Computed values

monoclinic Co5FeMn (P2/m, No. 10) / r2SCAN / DOS within ~0.4 eV of E_F 0.705 states/eV per atom / spin polarization near the Fermi level -58.82 % / largest atomic spin magnetic moment 3.466 Bohr magnetons
monoclinic V2MgO2F8 (C2/m, No. 12), sheet, 2L / rVV10 / electron affinity χ 6.6 eV
skutterudite IrP3 (Im-3), As substituting for P, 1 in 24 / HSE06 / substitution energy E_sub 0.5 eV
Sr2La2O5 (Cmce) / r2SCAN / heat of formation -3.3 eV/atom
orthorhombic PtIr5 (Cmmm, No. 65) / SevenNet-0 (machine-learned potential) / average volume per atom 15 Å³/atom
Cd2HgS2Te (Imm2), (010) surface, 12.9 Å film / HSE06 / VBM depth below vacuum 5.5 eV
hexagonal Sn3Rh2RuMg3 (P-62m, No. 189), (10-10) facet, t_film = 6.5 Å / r2SCAN / γ_surf 1.3 J m⁻²
rhombohedral FeLa2LiO6 (R-3, No. 148), F incorporated on the O sublattice, 1/24 substitution / r2SCAN (remark: not the ground state) / cell parameter a 5.459 angstrom / c lattice constant 13.10 angstrom / mean dopant-site bond length (CN = 2) 1.995 angstrom / ΔV/V (per-atom volumes) 0.205 %
tetragonal SnFr2I4 (I4/mmm, No. 139), (100) facet, t_film = 9.2 Å / HSE06 / electron affinity χ 3.2 eV
tetragonal MoZr5 (P4/mmm, No. 123), (101) facet, t_film = 12.7 Å / HSE06 (remark: doubtful: it includes the strain energy of another functional's geometry) / γ_surf 1.8 J m⁻²
orthorhombic Ga3Al5Cd6Pt2Sr4 (Fmm2, No. 42) / HSE06 / calculated band-gap energy 0.0 eV
rhombohedral Al8C3N4 (R-3m, No. 166), Cu incorporated on the Al sublattice (next to 1 C and 3 N), 1/24 substitution / LDA / DOS within ~0.4 eV of E_F 0.182 states/eV per atom / spin polarization near the Fermi level -25.00 % / cell spin magnetic moment 1.49 Bohr magnetons / largest atomic spin magnetic moment 0.441 Bohr magnetons
stannite-type ZnCu2GeTe4, Pb incorporated on the Ge sublattice, 1/4 substitution / r2SCAN / cell parameter a 6.072 angstrom / c lattice constant 12.05 angstrom / mean dopant-site bond length (CN = 4) 2.889 angstrom / ΔV/V (per-atom volumes) 2.052 %
orthorhombic CuIr3La4 (Pmm2, No. 25), neutral Ir vacancy (site 2 of 3), 32-atom simulation cell / r2SCAN+D3(BJ)-ATM / DOS within ~0.4 eV of E_F 0.617 states/eV per atom
orthorhombic ZrCuTlSe3 (Cmcm, No. 63) / HISS+SOC / calculated band-gap energy 1.3 eV
hexagonal CrHf2B6 (P6/mmm, No. 191), (10-10) facet, t_film = 9.2 Å / HSE06 / net spin moment 0.2 μB/atom
RuNi (P3m1), Cu substituting for Ni (site 3 of 4), 6.25% Cu / PBEsol / DOS within ~0.4 eV of E_F 1.311 states/eV per atom
InGaSe3 (C2/m), neutral Se vacancy (4-fold site), 30-atom cell, from the pure elements / r2SCAN+D3(BJ) / ΔE_f 2.2 eV
FeIr6Pt (P4/mmm) / HSE06 / DOS within ~0.4 eV of E_F 0.720 states/eV per atom / spin polarization near the Fermi level 5.57 % / largest atomic spin magnetic moment 3.657 Bohr magnetons
cubic AlMoV6 (Pm-3, No. 200), Ge incorporated on the Al sublattice, 1/4 substitution / r2SCAN / DOS within ~0.4 eV of E_F 0.968 states/eV per atom
monoclinic SnGe2SiS8 (P2, No. 3) / MS1 / average volume per atom 25 Å³/atom
tetragonal ZrS (P4/nmm, No. 129), (100) facet, t_film = 5.4 Å / r2SCAN+SOC / vacuum work function 3.4 eV
monoclinic Te6As3P5 (Pm, No. 6) / rev-vdW-DF2 / DOS within ~0.4 eV of E_F 0.223 states/eV per atom / alloy formation enthalpy from the R-3m parent compounds Te3As4 and Te3P4 -0.354 meV/atom
Cd6HgSe7 (R3m), neutral Cd vacancy (site 1 of 6), 42-atom cell / r2SCAN / mean outward NN displacement Δr around the defect -0.189 angstrom / largest displacement of a host atom 0.290 angstrom
Pd8AuZn2 (Immm), Cd substituting for Zn, 1 in 6 / r2SCAN / substitution energy E_sub 0.6 eV
TlBr (P63/mmc), (11-20) surface, 11.2 Å film / WC / VBM depth below vacuum 5.2 eV
rhombohedral MgPSe3 (R-3, No. 148), sheet, 2L / r2SCAN+rVV10 / CBM effective mass 0.42 m₀
ScOI, Br substituting for I (2-fold site) in a sheet, 25% Br / optB88-vdW (remark: doubtful) / electron affinity χ 4.2 eV
Ba2Cu3Se2O2 (I4/mmm), (100) surface, 4.0 Å film / PBEsol / mean NN distance 2.271 angstrom / distance between the top and bottom atomic planes of the slab 6.666 angstrom / minimum atomic pair distance r_min 2.012 angstrom
tetragonal ZnY3 (P4/mmm, No. 123), Ga incorporated on the Zn sublattice, 1/8 substitution / SevenNet-0 (machine-learned potential) / substitution energy E_sub -0.6 eV
orthorhombic Ir5WTi6 (Cmmm, No. 65) / r2SCAN+D3(BJ)-ATM+SOC / average volume per atom 15 Å³/atom
FeSi (Pm-3m), Ni substituting for Fe, 1 in 16 / rMS-RPBEl (remark: doubtful: the average over energy may be far from the value at the Fermi level itself, and can even change the other way) / DOS within ~0.4 eV of E_F 0.358 states/eV per atom